First-principles data

cubic Pb2ZrTaO6 (No. 225) by v2-sregTM -> N(E) within ~0.2 eV of EF 0.419 states/eV per atom
tetragonal Cu8Ge (No. 139), +0.5% (001) biaxial strain by r²SCAN -> N(E) within ~0.2 eV of EF 0.276 states/eV per atom, strain energy Es 0.217 meV/atom, average in-plane stress (tensile positive) 0.716 GPa